When tetragonal Sr2Cu3AuGe4 [P-4m2] is calculated with r2SCAN, the enthalpy of formation is -0.4 eV/atom. We ran r2SCAN on TiTaGe [P-62m] and found that its enthalpy of formation is -0.5 eV/atom. We ran r2SCAN on rhombohedral Rb2Sc(IO3)6 [R-3] and found that its enthalpy of formation is -0.9 eV/atom. When Ni9Ga2Al [P4/mmm] is calculated with r2SCAN, the enthalpy of formation is -0.3 eV/atom. We ran r2SCAN on orthorhombic Fe14GaGe [Cmmm] and found that its enthalpy of formation is 0.0 eV/atom. When orthorhombic Y2Co3Ga9 [Cmcm] is calculated with r2SCAN, the enthalpy of formation is -0.5 eV/atom. We ran r2SCAN on orthorhombic Ca3CrN4 [Pmn2_1] and found that its enthalpy of formation is -1.1 eV/atom. We ran r2SCAN on tetragonal Y2Pd3AuAl4 [P-4m2] and found that its enthalpy of formation is -0.9 eV/atom. When rhombohedral YCu9In2 [R-3m] is calculated with r2SCAN, the enthalpy of formation is -0.1 eV/atom. We ran r2SCAN on tetragonal La2Pd4AgP3 [P-4m2] and found that its enthalpy of formation is -0.9 eV/atom. We ran r2SCAN on tetragonal CaMg4Si3 [P4/mmm] and found that its enthalpy of formation is -0.3 eV/atom. We ran r2SCAN on orthorhombic AgZn2 [Cmcm] and found that its enthalpy of formation is 0.0 eV/atom. We ran r2SCAN on orthorhombic Sc2GaP [Cmcm] and found that its enthalpy of formation is -1.2 eV/atom. When monoclinic BaGd2Si2S8 [Cc] is calculated with r2SCAN, the enthalpy of formation is -1.7 eV/atom. We ran r2SCAN+U on orthorhombic Ba2Ti2O5 [Imma] and found that its enthalpy of formation is -3.1 eV/atom. We ran r2SCAN+rVV10 on tetragonal C24H28LiN8PrS4 [I-4] and found that its enthalpy of formation is -0.2 eV/atom. We ran r2SCAN+rVV10 on triclinic C8H22I6N2 [P-1] and found that its enthalpy of formation is -0.2 eV/atom. When monoclinic NaPu(HF2)2F2 [P2_1/c] is calculated with r2SCAN, the enthalpy of formation is -2.9 eV/atom. We ran r2SCAN on tetragonal SrAu2In2 [I4/mmm] and found that its enthalpy of formation is -0.6 eV/atom. When triclinic C12H8MnN2Se3Sn [P-1] is calculated with r2SCAN+rVV10, the enthalpy of formation is -0.1 eV/atom. When triclinic V2O3F3 [P1] is calculated with r2SCAN+U, the enthalpy of formation is -2.7 eV/atom. We ran r2SCAN on tetragonal NiPd4Zn [P4/mmm] and found that its enthalpy of formation is -0.2 eV/atom. When FrAgInF6 [P-1] is calculated with r2SCAN, the enthalpy of formation is -2.4 eV/atom. We ran r2SCAN on rhombohedral Th3NpN6 [R-3] and found that its enthalpy of formation is -1.8 eV/atom.